## thallium monoiodide (#160)
r2SCAN+rVV10 results
energy of formation: -0.61 eV/atom
experiment: TlI (Cmcm): formation enthalpy -29.6 kcal/mol (single crystal, 298 K)

## Hf2TaB6 (P6/mmm)
DFT (PBE) results
shear modulus: 223 GPa
Young's modulus: 523 GPa